DFT results

* NaCl-type SrO–BaO superlattice with (001) orientation, 3/1 cation-plane stacking, zero stress, P4/mmm symmetry: HSE06 on r2SCAN+rVV10 geometries (remark: not checked against measurements) theoretical band gap 3.64 eV